compound & space group & system & functional & γ$_{surf}$ [J m-2] \\
\hline
(10-10) hexagonal MgCuP surface & P-62m & thickness t = 21.7 Å & PBEsol & 1.18 \\
(010) orthorhombic AgSnCrSe$_3$ surface & Cmcm & thickness t = 14.4 Å & PET-OMat-S (machine-learned potential) & 0.16 \\
(11-20) trigonal KMgSbCl$_6$ surface & P312 & thickness t = 6.7 Å & HSE06 & 0.09 \\
(010) orthorhombic BaCaSi surface & Pnma & thickness t = 7.5 Å & PBEsol & 0.75 \\